Q: What does SCAN give for C1 Ge5 Si2 [P3m1, No. 156] (ε_[11-20] = -0.75%, uniaxial)?
A: The average DOS within approximately ±0.2 eV of the Fermi level is 0.065 states/eV per atom.

Task: estimate the optB88-vdW result for ZrV5O3 [P31m].
Answer: average DOS within approximately ±0.2 eV of the Fermi level 0.844 states/eV per atom

Task: estimate the DFT (LDA) result for As1 Pt5 Si1 [P4/mmm, No. 123].
Answer: average DOS within approximately ±0.2 eV of the Fermi level 0.559 states/eV per atom

Task: estimate the DFT (LDA) result for 1T-NbTe2 [P-3m1, No. 164].
Answer: average DOS within approximately ±0.2 eV of the Fermi level 0.686 states/eV per atom and Fermi-surface average of v_F 4.262 10⁵ m/s

Q: What does DFT-r2SCAN give for Al1 Ta4 W5 [P4/mmm, No. 123] ((001) in-plane biaxial strain of +1%)?
A: The average DOS within approximately ±0.2 eV of the Fermi level is 0.661 states/eV per atom, the energy difference ΔE with respect to the unstrained lattice is 3.753 meV/atom and the average in-plane normal stress (+ tensile, − compressive) is 3.996 GPa.

Task: estimate the DFT-PBEsol result for Cu5 Ni1 Sn2 [Amm2, No. 38] (same cell size and shape as AgCu5Sn2) (remark: doubtful).
Answer: average DOS within approximately ±0.2 eV of the Fermi level 0.416 states/eV per atom

Q: What does DFT-HSE06 give for Al1 Ca1 Mg1 Zn1 [F-43m, No. 216]?
A: The average DOS within approximately ±0.2 eV of the Fermi level is 0.279 states/eV per atom, the Fermi-surface average of v_F is 10.18 10⁵ m/s, the Voigt–Reuss–Hill shear modulus is 27.42 GPa, the Young's modulus (Voigt–Reuss–Hill average) is 67.87 GPa, the elastic constant C11 is 61.88 GPa and the elastic constant C12 is 33.78 GPa.

Q: What does DFT-HSE06 give for ReFePd [P3m1] (on the lattice of ReFeNi) (remark: doubtful: a control may not isolate what it is meant to, or may not be quite as described)?
A: The average DOS within approximately ±0.2 eV of the Fermi level is 0.626 states/eV per atom and the Fermi-surface average of v_F is 5.393 10⁵ m/s.

Task: estimate the optB88-vdW result for TiAl3-type Pd3In [I4/mmm] (+0.75% uniaxial strain along [110]).
Answer: average DOS within approximately ±0.2 eV of the Fermi level 0.405 states/eV per atom, Fermi-surface average of v_F 6.462 10⁵ m/s, energy difference ΔE with respect to the unstrained lattice 0.301 meV/atom and uniaxial stress (+ tensile, − compressive) 0.690 GPa

Task: estimate the HSE12s result for In5 Sn1 [C2/m, No. 12].
Answer: average DOS within approximately ±0.2 eV of the Fermi level 0.400 states/eV per atom

Q: What does r2SCAN+SOC give for CsCl-type FeV (biaxially strained by -3% in the (001) plane, cell otherwise fixed) (remark: doubtful)?
A: The average DOS within approximately ±0.2 eV of the Fermi level is 0.891 states/eV per atom, the maximum atom-resolved spin moment is 2.095 μB and the largest single-atom μ_orb (magnitude) is 0.034 μB.
Measurements on unstrained FeV (CsCl type, ordered, Pm-3m) find an ordered moment of 1.14 μB (for Fe, approximate, derived from sublattice moments of 80% ordered sample).

Q: What does DFT-HSE06 give for ordered HgS0.2Se0.8 [I4/mmm, No. 139]?
A: The average DOS within approximately ±0.2 eV of the Fermi level is 0.327 states/eV per atom.

Q: What does LDA (VWN) give for Ga2 Mn1 Ni3 [P-3m1, No. 164] ((0001) in-plane biaxial strain of +1.5%)?
A: The average DOS within approximately ±0.2 eV of the Fermi level is 0.620 states/eV per atom, the spin polarization near the Fermi level is -27.30 % and the maximum atom-resolved spin moment is 3.269 μB.

Task: estimate the r2SCAN+SOC result for Au8 Ta1 W1 [Cmmm, No. 65].
Answer: average DOS within approximately ±0.2 eV of the Fermi level 0.422 states/eV per atom

Task: estimate the BEEF-vdW result for Bi2 Fe1 [Pnnm, No. 58].
Answer: average DOS within approximately ±0.2 eV of the Fermi level 0.817 states/eV per atom, spin polarization near the Fermi level -32.86 % and maximum atom-resolved spin moment 1.938 μB

Q: What does DFT-r2SCAN give for Ti2C [P42/mnm]?
A: The average DOS within approximately ±0.2 eV of the Fermi level is 0.614 states/eV per atom, the ħω_p (directional average) is 3.944 eV and the direction-averaged ρλ is 11.33 10⁻¹⁶ Ω m².